Computed values

| formula | symmetry | case | method | result |
|---|---|---|---|---|
| rhombohedral Ni1 Pd5(10-10) surface | R32 | film 5.4 angstroms in thickness | GAM | work function 4.71 eV |
| triclinic Bi2 S1 Te2 | P-1 | V_S[0] center, 30-atom host supercell, chemical potentials taken from the elemental phases | MACE-MPA-0 (machine-learned potential) | formation energy 0.78 eV |
| tetragonal Ag1 N1 Ti2 Zr1 | P4/mmm | Ti_Ag[0] center, 30-atom host supercell, chemical potentials taken from the elemental phases | r2SCAN+D3(BJ)-ATM | formation energy 0.10 eV |
| Zn4S2SeTe | Pm | P substituting for S (site 1 of 2), under -2.4% of biaxial strain in the (001) plane ({10-10} on the underlying hexagonal axes), 1 in 8 | MACE-MPA-0+D3(BJ) (machine-learned potential) | substitution energy 1.43 eV |